First-principles data

| crystal | space group | case | method | ΔE_sub [eV] |
|---|---|---|---|---|
| intermetallic Mg₃Pt₂Al | Fd3̄m | iron substituting for platinum (Fe_Pt), 1 in 8 | PET-OMat-S (machine-learned potential) | 2.5 |